Within r2SCAN+rVV10, Sr6Te5Se [C2/m] is found to have an energy above hull (E_hull) of 11 meV atom⁻¹, an E_coh of 4.33 eV/atom, a ρ_calc of 4.79 g/cc and a DFT+SOC formation energy of -2.080 eV/atom.
Holes in ordered Mg0.5Hg0.5Te [Pmn21] was studied in r2SCAN + SOC (remark: The undoped crystal's own electrons and holes change the coefficient by 10 μV/K or more up to 10¹⁸ per cm³ at 900 K, and the second set's often at heavier doping and lower temperature too. Those values hang on the gap, and on giving electrons and holes the same relaxation time. r2SCAN usually makes a gap too narrow. HSE06 gives these bands a gap of 1.14 eV), where its Seebeck coefficient (1e+18 cm⁻³ doping, 600 K) equals 577 μV/K, its Seebeck coefficient (1e+19 cm⁻³ doping, 600 K) equals 381 μV/K, its Seebeck coefficient (1e+20 cm⁻³ doping, 600 K) equals 197 μV/K and its Seebeck coefficient (1e+21 cm⁻³ doping, 600 K) equals 54 μV/K.
Within r2SCAN + SOC, Cu2BeSnTe4 [I-4] (remark: The undoped crystal's own electrons and holes change the coefficient by 10 μV/K or more up to 10¹⁸ per cm³ at 300 K, up to 10¹⁹ at 600 K and up to 10²⁰ at 900 K, and the second set's often at heavier doping and lower temperature too. Those values, of which some even have their sign reversed, hang on the gap, and on giving electrons and holes the same relaxation time. r2SCAN usually makes a gap too narrow. HSE06 gives these bands a gap of 0.57 eV) is found to have an undoped thermopower S at 300 K with relaxation time inversely proportional to the DOS of -63 μV/K, an undoped thermopower S at 600 K with relaxation time inversely proportional to the DOS of -59 μV/K and an undoped thermopower S at 900 K with relaxation time inversely proportional to the DOS of -36 μV/K.
MnTa2O6 [P42/mnm] (at 600 K) was studied in r2SCAN+U, where its force from third-order IFCs as % of that from second-order IFCs at classical thermal displacements equals 20, its 4ph percentage of the scattering rate of heat-carrying modes equals 20 and its off-diagonal contribution to lattice thermal conductivity in percent equals 25.